Calculated properties

rev-vdW-DF2//r²SCAN+rVV10 predicts that H2Se adsorbed on α-cristobalite SiO2(101) with 4.9 single silanols per nm² (coverage 0.61 per nm², intact) (remark: the same calculation in r2SCAN+rVV10 missed its lab check) has an adsorption energy, defined as E(adsorbate/surface) − E(surface) − E(free adsorbate) of -0.36 eV.

ωB97M-V//r²SCAN+rVV10 predicts that B2H6 adsorbate on hydroxylated rutile SnO2(110) with surface densities of 4.7 nm⁻² terminal OH and 4.7 nm⁻² bridging OH (coverage 0.78 × 10¹⁴ cm⁻², molecular state) (remark: not checked against measurements; depends on the slab's thickness) has an adsorption energy, defined as E(adsorbate/surface) − E(surface) − E(free adsorbate) of -0.31 eV.